When BeGaAsTe (P3m1) is calculated with r2SCAN+rVV10, the bulk modulus is 67 GPa.